When the reaction Si-C + HCl → Si-Cl + H-C of one molecule with one Si-C bond in Si40C44H60 model of a-SiC:H at 42 at% H (attack at Si in 4-fold C coordination, breaking a typical 1.88 Å bond to C, which has 2 H and 2 Si nearest neighbors and bond angles of 107°, 108° and 111° with that bond) is calculated with PBE0-D3(BJ) on r2SCAN+rVV10 geometries (remark: the glass is a bond-switching model), the computed band gap E_g at Γ of the pristine host (no molecule present) is 4.32 eV, the computed Γ-point band gap of the supercell in the pre-reaction complex is 4.31 eV, the computed transition-state band gap at Γ is 3.28 eV and the computed Γ-point band gap of the product supercell is 4.36 eV.
When a Zn atom (bonded to 4 O; 3.13 Å from the defect) at an O vacancy holding two H (charge 0; as two H on metals; the missing O was bonded to 1 In and 3 Zn; nearest metals Zn at 1.9 Å, Zn at 2.0 Å, In at 2.1 Å, Zn at 2.7 Å and Zn at 2.9 Å) in amorphous indium zinc oxide with an atomic In:Zn ratio of 1:2 is calculated with HSE06 on r2SCAN geometries (remark: such values missed their lab check; a learned potential made the glass), the QCC C_Q for Zn-67 is 14.2 MHz.
When an O atom (bonded to 3 In and 1 Ga; 3.98 Å from the defect) at interstitial H (charge +1; as a hydroxyl; nearest metals Ga at 2.5 Å, In at 2.7 Å, In at 2.7 Å, Ga at 2.8 Å and In at 3.1 Å) in amorphous indium gallium oxide with an atomic In:Ga ratio of 1:1 is calculated with DFT (r2SCAN) (remark: not checked against measurements; a learned potential made the glass; without the cell's charged background, about 0.2 eV higher per unit of positive charge; with the core hole its sign may differ), the initial-state ΔBE(O 1s) vs. the O mean in the defect-free film is -0.03 eV and the initial-state contribution to the O 1s binding energy shift, referenced to the same atom with no defect present is -0.01 eV.
We ran harmonic transition-state theory on r2SCAN+rVV10//rev-vdW-DF2 on the reaction CF3C(O)CCOH* → CF3C(O)CCO* + H* on Rh(100) (remark: the same calculation in rev-vdW-DF2 missed its lab check on barriers) and found that its log10(k_f/s⁻¹) at 200 °C is 1.7, its log10(k_f/s⁻¹) at 300 °C is 3.8, its log10(k_f/s⁻¹) at 400 °C is 5.2, its log10(k_rev/s⁻¹) at 300 °C, per site at unit coverages is 2.4 and its common logarithm of the reaction probability per molecule striking the surface from the gas at 300 °C is 0.0.
When Sc on Sn's site in rutile SnO2 [P42/mnm] (charge 0, spin 1/2, about Cs symmetry, nucleus: Sc with 6 O at 2.02 to 2.26 Å, part of the defect, 2.26 Å from the atom with the most spin) is calculated with PBEsol on HSE06 geometries (remark: not checked against measurements), the nuclear quadrupole coupling constant of ⁴⁵Sc is -17.9 MHz.
When m-ZrO2 (space group P21/c) with substitutional Y at 3.12% and Gd at 3.12% of cation sites plus charge-compensating vacancies at 1.56% of O sites (fully relaxed, single Zr30YGdO63 SQS) is calculated with r2SCAN+rVV10, the effective coordination number of O is 3.4 and the average bond length of O is 2.146 Å.
We ran PBEsol + non-self-consistent spin-orbit coupling on rescaled r2SCAN geometries on a freestanding nanowire (growth direction [110], diameter 0.55 nm) of ditungsten nitride (W2N) [No. 141] (wire stoichiometry W8N4, 12 atoms in the 1D unit cell) (remark: partly reconstructed from the ideal cut; functionals differ widely on its moments; its moments gain little, and may vanish with more k-points; run without spin, though it may be magnetic) and found that its electronic density of states at the Fermi energy, N(E_F) is 0.862 states/(eV atom).
When monoclinic ZrO2 (P21/c) alloyed with Ga and V at 3.12% and 3.12% of the metal sites, respectively (fully relaxed, single Zr30GaVO64 SQS) is calculated with r2SCAN+rVV10, the mean Z* of Ga is 3.70 e, the mean Z* of Zr is 5.32 e, the mean Z* of V is 5.51 e and the mean Z* of O is -2.64 e.